DFT results

surface reaction CH3CH2OH* → CH2CH2OH* + H* over Ru(0001) in the presence of 2.5 adsorbed acac groups per nm², 1.59 nm² cell, acac: acetylacetonate; optB88-vdW//rev-vdW-DF2 (remark: the same calculation in rev-vdW-DF2 missed its lab check on clean surfaces' barriers; any barrier to entering the layer is left out); energy of the transition state relative to the gas-phase reactant: -0.21 eV